Computed values

[revPBE+D3(BJ)] triclinic Cd8Zn4Se3S5Te4 in P1, No. 1 (remark: doubtful: it includes the strain energy of another functional's geometry): formation energy per atom = -0.5 eV per atom
[HSEsol] tetragonal Sr2ZrSnO6 in I4/m, No. 87: theoretical largest gap near E_F = 5.797 eV, theoretical HOMO-LUMO energy gap ΔE_HL = 5.797 eV
[PBEsol] iridium, neutral N at an interstitial site (N_i), calculated in a cell of 27 atoms: maximum displacement of a host atom from its unrelaxed position = 0.205 Å
[PBEsol] hexagonal NiCu in P-6m2, No. 187, Co-for-Cu substitution (CoCu), 5.56% Co substitution: cell parameter a = 2.471 Å, cell parameter along the c axis = 4.083 Å, average of the 12 shortest interatomic distances from the doping site = 2.468 Å, lattice volume change on a per-atom basis = -0.059 %
[PBE] tetragonal VTaC2 in P4/mmm, No. 123: cell parameter a = 3.081 Å, cell parameter along the c axis = 4.340 Å, density = 10.31 g/cc, avg. NN distance r_NN = 2.170 Å, minimum nearest-neighbour distance = 2.170 Å
[PBE] FeCo3, slab model of the (001) surface, approximately 8 Å thick, {111} in cubic notation, with manganese replacing the outermost iron: magnetization M = 1.9 μ_B/atom
[PET-OMat-S (machine-learned potential)] tetragonal Ni2Cu(100) in I4/mmm, No. 139, 6.2 Å slab: surface energy γ = 2.2 J/m^2
[PBE] orthorhombic GeSi5(100) in Imm2, No. 44, 3.9 Å layer with hydrogen surface passivation: ionization energy = 5.1 eV
[PET-OMat-S (machine-learned potential)] monoclinic Al5InP3As3 in Cm, No. 8: formation energy per atom = -0.5 eV per atom
[PBE] tetragonal IrCuAl4 in I422, No. 97, Ni-for-Ir substitution (NiIr), 1/4 substitution: D(E) averaged from about 0.4 eV below to about 0.4 eV above E_F = 0.390 states/eV per atom
[HSE06@PBE] rhombohedral ordered In0.5Al1.5O3 in R-3, No. 148, neutral In-on-Al antisite defect (InAl) (site 2 of 2), calculated in a cell of 30 atoms: theoretical largest gap near E_F = 5.107 eV, theoretical HOMO-LUMO energy gap ΔE_HL = 5.107 eV
[PBEsol] cubic IrCoAl2(110) in Fm-3m, No. 225, 8.3 Å slab: vacuum work function = 5.0 eV
[MACE-MPA-0 (machine-learned potential)] rhombohedral ordered Sn0.25Si0.25Ge0.5 in R3m, No. 160: volume per atom = 25 Å^3/atom
[PW91] Co2NiSi6 in P-3m1, neutral Ni-on-Si antisite (next to 1 Co and 3 Ni), 36-atom cell, from the pure elements (remark: doubtful: it includes the strain energy of another functional's geometry): formation energy = 0.8 eV
[PBE] tetragonal ordered Ga0.5Al0.5P in P-4m2, No. 115, neutral P-on-Al antisite defect (PAl), 32-atom cell, μ_i = μ_i(pure element) (remark: doubtful: it includes the strain energy of another functional's geometry): formation energy = 3.2 eV
[PBE] orthorhombic ordered Ge1.5Si1.5N4 in Imm2, No. 44, neutral N monovacancy (VN) (site 3 of 4), 28-atom cell, μ_i = μ_i(pure element): formation energy = 2.8 eV
[HSEsol] cubic ordered Si0.125Ge0.875 in P-43m, No. 215: theoretical bandgap energy = 0.8 eV
[PBEsol] beta-NbNO(001), 10.2 Å slab: surface energy γ = 1.6 J/m^2
[revPBE] B2 CoFe(110), 12.1 Å slab (remark: doubtful: it includes the strain energy of another functional's geometry): surface energy γ = 2.4 J/m^2
[PBEsol] B1 lead telluride, neutral O at an interstitial site (O_i), calculated in a cell of 32 atoms: maximum displacement of a host atom from its unrelaxed position = 0.688 Å
[Stillinger-Weber (force field)] trigonal ordered Hg0.5Zn0.5S0.75Se0.25 in P3m1, No. 156: Hill shear modulus = 29.19 GPa, Hill-averaged Young's modulus = 77.57 GPa, elastic tensor component C11 = 114.2 GPa, elastic tensor component C12 = 56.98 GPa, elastic tensor component C13 = 52.83 GPa, elastic tensor component C33 = 126.2 GPa
[PET-MAD-S 1.6 (machine-learned potential)] monoclinic ordered In1.5Ga0.5AsN in Pm, No. 6: Hill shear modulus = 38.79 GPa, Hill-averaged Young's modulus = 101.5 GPa, ω_max(Γ) of the simulation cell = 574.3 cm⁻¹, excess enthalpy over a mechanical mixture of Pm In3GaN4 and Pm In3GaAs4 = 148.8 meV per atom
[r2SCAN] tetragonal ordered W0.5Mo0.5O3 in P4/nmm, No. 129, N-for-O substitution (NO) (next to 1 Mo), 1/24 substitution (remark: doubtful: the moment doesn't fit the electron count, so bands are partly filled on this k-mesh): net spin magnetic moment per cell = 0.778 Bohr magnetons, maximum site-projected spin moment = 0.268 Bohr magnetons
[PBE] Cu2Sb-type MnAlGe in P4/nmm, (100) surface, 7.8 Å film: D(E) averaged from about 0.2 eV below to about 0.2 eV above E_F = 0.597 states/eV per atom, spin polarization near E_F = -7.39 %, maximum site-projected spin moment = 2.795 Bohr magnetons
[PBE] orthorhombic ordered RbCaCl2.5Br0.5 in Cmmm, No. 65 (remark: doubtful: it includes the strain energy of another functional's geometry): formation energy per atom = -2.2 eV per atom
[MACE-MPA-0 (machine-learned potential)] orthorhombic TiGeSi(100) in Fdd2, No. 43, 6.2 Å slab: surface energy γ = 1.7 J/m^2
[PBEsol] hexagonal Ga2AlN3 in P63mc, No. 186, neutral N monovacancy (VN) (next to 4 Ga), calculated in a cell of 48 atoms (remark: doubtful): net spin magnetic moment per cell = 0.188 Bohr magnetons, maximum site-projected spin moment = 0.009 Bohr magnetons
[PBEsol] rhombohedral Co3InSnS2 in R-3m, No. 166, neutral S-on-Sn antisite defect (SSn), calculated in a cell of 28 atoms: average outward breathing displacement of the defect's nearest neighbours = -0.054 Å, maximum displacement of a host atom from its unrelaxed position = 0.192 Å
[PBEsol] cubic indium(001) in Fm-3m, No. 225, 11.7 Å slab (remark: doubtful): D(E) averaged from about 0.2 eV below to about 0.2 eV above E_F = 0.439 states/eV per atom
[PBEsol] monoclinic GeHfSiN4 in P21/m, No. 11: density = 6.192 g/cc, avg. NN distance r_NN = 1.815 Å, cell parameter a = 7.868 Å, b-axis lattice constant = 3.119 Å, cell parameter along the c axis = 8.033 Å, interaxial angle β in the conventional cell = 114.2 °
[PBEsol] trigonal Co3Al2Fe in P-3m1, No. 164: magnetization M = 0.8 μ_B/atom
[HSE06@PBE] BeZn2S3 in P3m1, (11-20) surface, 5.5 Å film: theoretical minimum direct energy gap = 3.770 eV